DFT results

r²SCAN run on Na6CdSn2 (C2/m) finished: shortest bond length from Na to its first coordination sphere = 3.161 angstrom, d_max from Na to its first coordination shell = 4.077 angstrom
r²SCAN run on monoclinic ordered Rb0.4Na0.6Br (C2/m), ε = +1% along [001], all other strain components zero (remark: doubtful: differences from other cells or methods may come from unequal k-meshes, smearings or other settings) finished: shortest bond length from Na to its first coordination sphere = 2.853 angstrom, d_max from Na to its first coordination shell = 3.070 angstrom